Relaxed structures from a DFT study of the reaction SiH3CH3* → SiH2CH3* + H* on Ni/Si-terminated NiSi(111) precovered with 6.9 Cl per nm²

They can include metastable forms and reference structures, such as a clean host or a free molecule. Learned potentials proposed many of the starting structures, and made any amorphous part.

A slab (Cl8Ni42Si48), relaxed in rev-vdW-DF2 with the first 51 atoms held:
98
Lattice="12.2077 0 0 -3.6401 9.4845 0 0 0 25" pbc="T T F"
Si 10.925 0.632 6
Si 5.643 3.794 6
Si 0.36 6.955 6
Ni 10.224 2.833 6.214
Ni 4.942 5.995 6.214
Ni -0.341 9.156 6.214
Si 5.426 0.475 6.349
Si 0.144 3.637 6.349
Si 7.069 6.798 6.349
Si 1.746 1.488 6.425
Si 8.671 4.65 6.425
Si 3.389 7.811 6.425
Ni 3.874 2.291 6.56
Ni -1.409 5.453 6.56
Ni 5.516 8.614 6.56
Si 8.455 1.331 6.774
Si 3.172 4.492 6.774
Si -2.11 7.654 6.774
Ni 6.365 2.25 7.511
Ni 1.083 5.412 7.511
Ni 8.008 8.573 7.511
Ni -0.119 1.743 7.78
Ni 6.806 4.905 7.78
Ni 1.523 8.066 7.78
Si 9.998 2.662 8.517
Si 4.716 5.824 8.517
Si -0.567 8.985 8.517
Ni 2.372 1.702 8.731
Ni 9.297 4.863 8.731
Ni 4.015 8.025 8.731
Si 6.102 0.357 8.942
Si 4.499 2.505 8.866
Si 0.82 3.518 8.942
Si -0.783 5.667 8.866
Si 7.745 6.68 8.942
Si 6.142 8.828 8.866
Ni 8.229 1.16 9.077
Ni 2.947 4.321 9.077
Ni -2.336 7.483 9.077
Si 0.603 0.2 9.291
Si 7.528 3.361 9.291
Si 2.246 6.522 9.291
Ni 10.721 1.119 10.028
Ni 5.438 4.28 10.028
Ni 0.156 7.441 10.028
Ni 4.236 0.612 10.296
Ni -1.046 3.773 10.296
Ni 5.879 6.934 10.296
Si 2.147 1.531 11.033
Si 9.072 4.692 11.033
Si 3.789 7.854 11.033
Ni 1.442 3.746 11.187
Ni 8.367 6.929 11.227
Ni 6.704 0.589 11.27
Si 8.849 1.391 11.417
Si 5.158 2.398 11.398
Si 3.575 4.528 11.419
Si -1.704 7.703 11.419
Si 6.796 8.729 11.4
Si -0.121 5.556 11.456
Ni 2.038 6.324 11.538
Ni 0.389 0.05 11.582
Ni 7.32 3.209 11.571
Si -0.315 2.249 11.764
Si 6.624 5.408 11.764
Si 1.313 8.536 11.777
Ni 4.44 6.255 12.726
Ni 3.287 2.626 12.833
Ni 9.698 3.108 12.784
Ni 4.942 8.952 12.831
Ni -0.873 9.435 12.754
Ni -1.989 5.788 12.862
Si 1.287 3.53 13.533
Si 6.555 0.245 13.634
Ni 5.774 2.466 13.558
Ni 0.5 5.72 13.64
Si 8.215 6.662 13.569
Ni 7.375 8.816 13.581
Ni -0.483 1.89 13.907
Ni 6.439 5.057 13.92
Si 2.548 6.614 13.872
Ni 1.082 8.259 13.948
Si 7.815 3.19 14.014
Si -2.764 9.471 13.997
Si 4.288 4.248 14.097
Si 9.551 1.099 14.15
Si -1.057 7.42 14.196
Si 4.189 1.016 14.268
Si -1.063 4.158 14.281
Si 5.806 7.309 14.273
Cl 0.666 1.135 15.862
Cl 7.538 4.276 15.914
Cl 3.673 4.377 16.105
Cl 9.099 1.174 16.207
Cl 4.064 0.967 16.339
Cl -1.228 4.16 16.346
Cl 5.455 7.335 16.314
Cl -1.526 7.497 16.254
